Simulation summary

The Cl_{O}-Mg_{Zr} complex in m-O2Zr (charge -2, spin 1/2, on the O site with 3 Zr at a mean 2.09 Å, about C1 symmetry, nucleus: Zr with 6 O at 2.12 to 2.29 Å and 1 Cl at 2.48 Å, with the most spin) was studied in r2SCAN on HSE06 geometries (remark: hardly checked against measurements for such a metal; the orbital term is left out, and may be large; the isotropic part lacks core polarization; in a test radical the isotropic part was over 25% off the all-electron value), where its ⁹¹Zr anisotropic hyperfine coupling constant b (A∥ = a + 2b) equals -8.84 MHz.

Within harmonic transition-state theory on r2SCAN+rVV10//rev-vdW-DF2, the splitting of surface-bound SiClI3 into surface-bound SiI3 and one chlorine adatom on the molybdenum/silicon-terminated (110) face of tetragonal MoSi2 (remark: the same calculation in rev-vdW-DF2 missed its lab check on barriers) is found to have a decadic logarithm of the forward rate coefficient in s⁻¹ at 200 °C of 6.5, a decadic logarithm of the forward rate coefficient in s⁻¹ at 300 °C of 7.6, a decadic logarithm of the forward rate coefficient in s⁻¹ at 400 °C of 8.3, a lg(k_rev/s⁻¹) at 300 °C, site-normalised, unit coverages of 2.4 and a log10 of the reaction probability per incident gas molecule at 300 °C of 0.0.

Within DFT-LDA, a bilayer of SnSSe (S-Sn-Se from the bottom) on SnSSe (Se-Sn-S from the bottom) in AcB AcB stacking (sites lettered from the bottom, anions in capitals) (remark: not checked against measurements) is found to have an E − E(AcB CbA) of -37.56 meV per unit cell, a spacing of the atomic planes bounding the van der Waals gap of 2.617 Å, an interlayer shear mode frequency in the rigid-layer approximation of 24.9 1/cm and an out-of-plane rigid-layer mode frequency of 30.5 1/cm.

The Be_{In}-N_{P} complex in zinc-blende InP (charge +2, Cs symmetry, local vibrational mode: the 6th highest of 9 found about its light atoms, in a phonon gap) was studied in r2SCAN meta-GGA, where its greater of the fractional contributions to the mode kinetic energy from the 2 P neighbours 2.16 Å away from the Be of the defect equals 0.15, its kinetic energy fraction of the mode localized on the smaller contributor of the 2 P neighbors at 2.16 Å from the defect Be equals 0.15, its mode kinetic energy fraction on the defect Be equals 0.12, its modal KE fraction (nearby P, maximum of 3 values) equals 0.09, its fraction of the mode's kinetic energy on a nearby P atom (2nd largest contribution among 3 such atoms) equals 0.08 and its normalised kinetic energy distribution (KED) weight of the P atom contributing 3rd most to the mode out of 3 nearby equals 0.07.

Within LAK on r2SCAN geometries, an O atom (bonded to 4 In; 2.56 Å from the defect) at an O vacancy holding one H (charge -1; as H on metal; the missing O was bonded to 4 In; nearest metals In at 2.0 Å, In at 2.0 Å, In at 2.5 Å, In at 2.5 Å and Zn at 3.4 Å) in a-InGaZnO (In:Ga:Zn = 10:1:1) (remark: such values missed their lab check; a learned potential made the glass; it may ionize in a larger cell; metals trap two of the electrons, and in HSE06 such forms are almost never as stable as charge +1) is found to have a C_Q (e²qQ/h) of ¹⁷O of -1.94 MHz.

The reaction Si-O + H2S → Si-SH + H-O of one molecule with one Si-O bond in FSG (SiOF) with 7 at.% F (modeled as Si36F8O68) (at one 1.63 Å bond picked for a low product, with the attacked Si bonded to 4 O, and the leaving O to 2 Si at an angle of 128° to the bond) was studied in r2SCAN+rVV10 (remark: not checked against measurements; the glass is a bond-switching model), where its E(pre-reaction complex) − E(empty glass) − E(free molecule) equals 0.00 eV.

The reaction Si-O + HCl → Si-Cl + H-O of one molecule with one Si-O bond in a-SiOCN containing 11 at.% H (Si40O40N18C10H14 cell) (at one 1.66 Å bond picked as typical, with the attacked Si bonded to 2 O, 1 N and 1 C, and the leaving O to 2 Si at an angle of 120° to the bond) was studied in r2SCAN+rVV10 (remark: the glass is a bond-switching model; the highest of 2 saddles), where its computed Eg(Γ) at the transition state equals 4.48 eV.

The reaction Cu* + 2 Cl* + 2 PEt3(g) → Cu vacancy + CuCl2(PEt3)2(g) at a top Cu atom (originally bonded to 4 Cl) on CuCl2(001) (1.67 nm² cell) was studied in HSE06-D3(BJ)//r2SCAN+rVV10 (remark: not checked against measurements; a lower magnetic state may exist; its electronic state is in doubt), where its overall ΔE per removed atom equals 0.51 eV.

Within r2SCAN meta-GGA, a free-standing 3 nm thick (10-10) film of Pd2Al3 in P-3m1 (25 atomic layers, both faces Al-terminated) (remark: not checked against measurements) is found to have an energy ΔE above the bulk crystal at T = 0 K with Al metal as the reservoir for atoms in excess of stoichiometry of 0.096 eV per atom and a nominal-area surface energy γ (0 K, excess atoms at the chemical potential of bulk Al metal) of 1.45 J m⁻².

Ir_{Al} in cubic AlAs8Ga7 in No. 216 (an ordered alloy) was studied in HSE06 hybrid DFT (remark: spin-orbit coupling matters here, and is left out; less sure for a partly filled d or f shell; a lower state may be missing), where its (+/0) donor level above the valence band equals 0.62 eV, its (+/0) donor level below the conduction band equals 0.87 eV, its (0/-) acceptor level above the valence band equals 0.97 eV and its (0/-) acceptor level below the conduction band equals 0.52 eV.

Within TASK on r2SCAN geometries, Cl-doped wurtzite CdSe (P6₃mc) with Cl on 2.78% of the Se sites (4.9×10²⁰ cm⁻³) (periodic array of neutral dopants, at the undoped r2SCAN+rVV10 lattice, no spin-orbit coupling) (remark: the same calculation in HSE06 missed its lab check) is found to have an electron optical mass parallel to c for the rigid-band host at equal carrier concentration of 0.311 m_e and an optical effective mass perpendicular to the c axis (undoped host, rigid bands, same electron concentration) of 0.357 m_e.

Within RPBE//rev-vdW-DF2, CH3OH on Cp-precovered Ru(10-15) (1.8 Cp/nm²) (1.69 nm² cell) (remark: the same calculation in rev-vdW-DF2 missed its lab check on clean surfaces) is found to have an E_ads (negative if bound) of -0.15 eV.

An O vacancy with added 2 H (charge 0; 1.0 Å into the amorphous SiO2 from the interface at the Si face (0001) of 4H-SiC; nearest its centre are H at 0.9 Å, H at 1.0 Å and Si at 1.7 Å) in a stack of 4H-SiC with SiO2 films on its polar faces was studied in PBEsol on HSE06 geometries (remark: atoms' shifts narrowly missed their lab check; one small model of the interface), where its initial-state Si 2p XPS shift produced by the defect at a single atomic site 3.5 Å from its center equals 0.02 eV, its defect-induced Si 2p XPS binding energy shift in the initial-state approximation, averaged over 2 atoms located 3.8 Å from the center of the defect equals -0.06 eV and its initial-state Si 2p XPS shift produced by the defect at a single atomic site 4.0 Å from its center equals -0.01 eV.

Within r2SCAN-D4//ωB97X-D3(BJ), the gas-phase silylation Hf(N(CH3)2)3Cp + Si2H6 → Hf(N(CH3)2)2(SiH3)Cp + SiH3N(CH3)2 (remark: not checked against measurements) is found to have an activation enthalpy at 298 K relative to the separated reactants on the singlet surface of 81.6 kJ mol⁻¹.

interstitial H in amorphous In-Al-Zn oxide (In:Al:Zn = 3:1:2) (154-atom sample no. 5, Fermi level at the conduction band minimum, against ½H2) was studied in HISS (remark: a learned potential made the glass; the activation energy is too high, to judge by measurements on In-Ga-Zn oxides), where its combined formation (lowest) and long-range migration energy, E_f + Eb, in the +1 charge state equals 0.69 eV.

An O atom (bonded to 4 In; 3.44 Å from the defect) at interstitial H (charge -1; as a hydroxyl; nearest metals Zn at 2.5 Å, In at 2.6 Å, In at 2.9 Å, In at 2.9 Å and In at 3.0 Å) in amorphous In-Zn oxide (In:Zn = 5:1) was studied in HSE06 on r2SCAN geometries (remark: such values missed their lab check; a learned potential made the glass; it may ionize in a larger cell; metals trap two of the electrons, and in HSE06 such forms are almost never as stable as charge +1), where its C_Q (e²qQ/h) of ¹⁷O equals -2.97 MHz.

Ti substituting for Mo at the coincidence interface of tetragonal MoSi2(110) with Si-terminated 3C-SiC(111) (one solute atom per 0.71 nm², matched at 4:9 surface cells, rotated by 0.1°, SiC strained by -2% and -2.3%) was studied in DFT (PBEsol) (remark: the same calculation in r2SCAN missed its lab check; an idealized interface, with no sites tried inside the SiC), where its change in ideal work of separation per segregant atom, Rice-Wang thermodynamic model, segregant on the MoSi2 fracture surface (negative if embrittling) equals 0.04 eV.

the product complex of the gas-phase protolysis Hf(N(CH3)2)4 + CH3CH(CH3)OH → Hf(CH3CH(CH3)O)(N(CH3)2)3 + HN(CH3)2 (singlet) was studied in ωB97X-D3(BJ), where its H-N bond distance (bond that forms during the reaction) equals 1.02 Å and its Mayer bond index of the H-N bond that the reaction creates equals 0.95.

The etch step *OH + *OH → *O + H2O(g) (H2O forming from OH and a neighbouring OH; once the site has reacted with 2 HCl) on bare (1-102) surface of α-Al2O3 (1.22 nm² cell) was studied in r2SCAN+rVV10 (remark: not checked against measurements; other bonds change too; the initial surface may have a lower form), where its reaction energy (to the separated products, at the best site found) equals 2.90 eV.

The S_{As}-V_{As} complex in ZB AsGa (net spin 0 μB at charge +2 and 1 μB at charge +1) was studied in r2SCAN + one-dimensional multiphonon theory with HSE06 coupling (remark: one charge is never the lowest (negative U); the pair isn't bound at some charges; the carrier changes its orbital on the way; one vibration describes it poorly; from an extrapolated curve; other routes probably dominate; such values missed their lab check badly, and real capture can be far faster), where its direct multiphonon electron capture cross-section at room temperature, charge state +2 equals 1e-14 cm².

Within r2SCAN meta-GGA, O vacancy close to the GaN(0001)/HfO2 interface (2.5 Å into the amorphous HfO2 from interface 1, the Ga face, (0001), of GaN against HfO2, total charge +1, reaction: H in the O vacancy → the vacancy + H on a nearby anion) (remark: one path at one site in one model; the end is hardly a minimum; not checked against measurements) is found to have an activation energy for the reverse reaction, Ea,r of 0.03 eV and an energy of the final state relative to the initial state of 2.34 eV.

A Zn atom (bonded to 4 O; 3.02 Å from the defect) at an O vacancy (charge +2; the missing O was bonded to 2 In and 1 Zn; nearest metals In at 2.1 Å, Zn at 2.4 Å, In at 3.0 Å, Zn at 3.0 Å and In at 3.2 Å) in amorphous oxide of In and Zn in the atomic ratio 2:1 was studied in LAK on r2SCAN geometries (remark: such values missed their lab check; a learned potential made the glass; includes a lasting rearrangement of the glass), where its ⁶⁷Zn quadrupole coupling C_Q (eQV_zz/h) equals 27.1 MHz.

the gas-phase dissociative electron attachment e⁻ + LaCl2(NHtBu) → LaCl2⁻ + NHtBu was studied in CCSD(T)//ωB97X-D3(BJ) (remark: not checked against measurements), where its Eth (thermochemical, 0 K) equals 2.63 eV.

Within r2SCAN on PBEsol geometries, amorphous W60Si15C25 (melt-quenched) (remark: a learned potential made the glass) is found to have a W share of the Fermi-level PDOS (approx.) of 93 %, a Si share of the Fermi-level PDOS (approx.) of 2 % and a C share of the Fermi-level PDOS (approx.) of 4 %.